Rb2Zn2AsSb [P-6m2] by PET-OMat-S (machine-learned potential) -> lowest Γ-point phonon frequency excluding acoustic modes (imaginary reported as negative) 37.85 cm⁻¹
GaSbTeO6 [P312] by PBEsol -> lowest Γ-point phonon frequency excluding acoustic modes (imaginary reported as negative) 59.57 cm⁻¹
CaAg2S2 [I4/mmm] by SevenNet-0 (machine-learned potential) -> lowest Γ-point phonon frequency excluding acoustic modes (imaginary reported as negative) -28.60 cm⁻¹
Na2Mg2PSb [P4mm] by PBEsol -> lowest Γ-point phonon frequency excluding acoustic modes (imaginary reported as negative) 71.28 cm⁻¹
Hf2ZrCu [P4/mmm] by PBEsol -> lowest Γ-point phonon frequency excluding acoustic modes (imaginary reported as negative) 79.53 cm⁻¹, phonon-induced electrical resistivity parallel to the basal plane at 300 K 34.12 μΩ·cm, phonon-induced electrical resistivity in the c direction at 300 K 69.79 μΩ·cm, electron-phonon coupling parameter 0.422, electron mean free path at 300 K 4.008 nm
TiTaAl2 [P2/m] by PBEsol -> lowest Γ-point phonon frequency excluding acoustic modes (imaginary reported as negative) 90.41 cm⁻¹
CrAs2 [C2/m], +3% uniaxial strain along [001] by r2SCAN -> lowest Γ-point phonon frequency excluding acoustic modes (imaginary reported as negative) 131.3 cm⁻¹
VPtGe [P2_1/m], (100) in-plane biaxial strain of +4.5% by PBEsol -> lowest Γ-point phonon frequency excluding acoustic modes (imaginary reported as negative) 75.90 cm⁻¹
TiCu3 [P4/mmm] by PBEsol -> lowest Γ-point phonon frequency excluding acoustic modes (imaginary reported as negative) 141.6 cm⁻¹
AuAlI4 [I-4] by r2SCAN -> lowest Γ-point phonon frequency excluding acoustic modes (imaginary reported as negative) 16.94 cm⁻¹, average high-frequency dielectric constant 4.259, zero-frequency electronic refractive index (directional average) 2.064, n_e − n_o 0.059
Li4AuI2Cl [P2/m] by MACE-MPA-0+D3(BJ) (machine-learned potential) -> lowest Γ-point phonon frequency excluding acoustic modes (imaginary reported as negative) 26.56 cm⁻¹
Ru2GaAl [Fm-3m], on the lattice of Co2GaAl by LDA -> lowest Γ-point phonon frequency excluding acoustic modes (imaginary reported as negative) 256.5 cm⁻¹
perovskite YScO3 by r²SCAN+D3(BJ) -> lowest Γ-point phonon frequency excluding acoustic modes (imaginary reported as negative) 95.87 cm⁻¹, average high-frequency dielectric constant 4.349, zero-frequency electronic refractive index (directional average) 2.086
Hg6S3SeTe2 [P3m1] by PET-OMAD-S (machine-learned potential) -> lowest Γ-point phonon frequency excluding acoustic modes (imaginary reported as negative) 14.53 cm⁻¹
Rb2SnCd2Te4 [C2/m] by r2SCAN -> lowest Γ-point phonon frequency excluding acoustic modes (imaginary reported as negative) 20.61 cm⁻¹
ordered Mg0.8Zn0.2Te [I-4m2] by PBEsol -> lowest Γ-point phonon frequency excluding acoustic modes (imaginary reported as negative) 34.73 cm⁻¹, average high-frequency dielectric constant 6.197, average κ_L at 300 K 6.771 W m-1 K-1, phonon thermal conductivity κ_ph in the plane normal to c at 300 K 7.511 W m-1 K-1, directionally averaged lattice thermal conductivity at 300 K without isotope scattering 6.944 W m-1 K-1, zero-frequency electronic refractive index (directional average) 2.489